Within r²SCAN, Cu4 Mn1 Zr1 (F-43m) is found to have an elastic stiffness C11 of 216 GPa, an elastic stiffness C12 of 100 GPa and an elastic stiffness C44 of 71.9 GPa. Within HSE06, yttrium chloride (C2/m) is found to have a theoretical band gap E$_g$ of 5.91 eV. Within r²SCAN, Sc1 Zn5 (P6/mmm) is found to have an ω$_p$ of 5.21 eV, a root-mean-square Fermi velocity of 7.09 ×10⁵ m/s, a product of resistivity and mean free path of 13.3 ×10⁻¹⁶ Ω m², a min. plasma freq. of 4.96 eV, an ω$_p$,max of 5.67 eV and a ρ$_{0λ}$ along the best axis of 12.0 ×10⁻¹⁶ Ω m². Ta4V2Ge3C3 (C2/c) was studied in r²SCAN, where its atomic volume equals 13.4 Å³ per atom. In2 O7 V2 (Fd-3m) was studied in r²SCAN+U, where its bulk-to-shear modulus ratio equals 3.29, its longitudinal sound velocity equals 7.01 km s⁻¹, its v$_t$ equals 3.26 km s⁻¹, its average sound velocity equals 3.67 km s⁻¹, its θ$_D$ equals 494 K and its glass limit of κ$_{lat}$ equals 1.5 W/m-K. Within r²SCAN, Ge1 La2 Ni2 P1 (P-6m2) is found to have an ω$_p$ of 2.90 eV, a root-mean-square Fermi velocity of 3.66 ×10⁵ m/s, a product of resistivity and mean free path of 25.3 ×10⁻¹⁶ Ω m², a min. plasma freq. of 0.88 eV, an ω$_p$,max of 3.50 eV and a ρ$_{0λ}$ along the best axis of 18.1 ×10⁻¹⁶ Ω m². B2 S4 Sn1 (P2$_1$/c) was studied in r²SCAN, where its bulk-to-shear modulus ratio equals 1.67, its longitudinal sound velocity equals 4.50 km s⁻¹, its v$_t$ equals 2.59 km s⁻¹, its average sound velocity equals 2.88 km s⁻¹, its θ$_D$ equals 322 K and its glass limit of κ$_{lat}$ equals 0.76 W/m-K. Within r²SCAN+rVV10, Br5 K3 Zn1 (I4/mcm) is found to have a Zn–Br nearest-neighbor distance of 2.39 Å and a K–Br nearest-neighbor distance of 3.22 Å. Within r²SCAN, Mg3 Rh1 Sn2 (Immm) is found to have an ε$_2$^inter(0.5 eV) of 38, an ε$_2$^inter(0.75 eV) of 32, an ε$_2$^inter(1 eV) of 25, an ε$_2$^inter(1.25 eV) of 22, an ε$_2$^inter(1.5 eV) of 16 and an ε$_2$^inter(2 eV) of 15. Sr2Zn4Ga (P21/m) was studied in r²SCAN, where its Sr 4d partial density of states at the Fermi level per eV per Sr atom equals 0.66, its Zn 3d partial density of states at the Fermi level per eV per Zn atom equals 0.007, its Ga 4s partial density of states at the Fermi level per eV per Ga atom equals 0.043 and its Ga 4p partial density of states at the Fermi level per eV per Ga atom equals 0.46. Within r²SCAN, Pd4 Pt1 Sn10 (R-3m) is found to have a Pd 4d orbital occupancy per atom of 9.3, a centroid of the occupied Pd 4d PDOS (E$_F$ = 0) of -3.82 eV, a Pt 5d orbital occupancy per atom of 9.0, a centroid of the occupied Pt 5d PDOS (E$_F$ = 0) of -4.02 eV, a Sn 5s orbital occupancy per atom of 1.5 and a centroid of the occupied Sn 5s PDOS (E$_F$ = 0) of -7.43 eV. Within r²SCAN+rVV10, As2 La4 S1 Sb1 (Imma) is found to have a real part of the dielectric constant at a wavelength of 633 nm of 9.0 and an imaginary part of the dielectric constant at a wavelength of 633 nm of 6.9.